Simulation summary

crystal  symmetry  case  functional  remark  ionization potential (IP) [eV]
thortveitite-type Cd2As2O7  C2/m  (110) surface, 5.6 Å film  PBE+D3  -  7.45
Ga2BSbAs2 (11-20)  P3m1, trigonal  film 3.9 angstroms in thickness  HSEsol  -  5.62
Al4P2AsSb (11-20)  R3m, rhombohedral  film 8.1 angstroms in thickness  PBE  -  5.17
Bi2Te3  -  ultrathin sheet  SCAN  -  5.54
GeSe2 (010)  Fdd2, orthorhombic  film 22.1 angstroms in thickness  HSE06  -  6.42
ordered Si0.5Ge0.5 (0001)  P63/mmc, hexagonal  d_slab = 19.3 Å, hydrogen termination  HSE06@PBE  -  4.77
β-Ga2O3 (110)  C2/m, monoclinic  film 6.0 angstroms in thickness  PBE0@PBE  doubtful: the cells may differ in a second way, such as a distortion that only some of them made, so their differences needn't come from the stated change  9.01
MgKSb (10-10)  P63mc, hexagonal  film 4.2 angstroms in thickness  PBE+D3(BJ)  -  3.47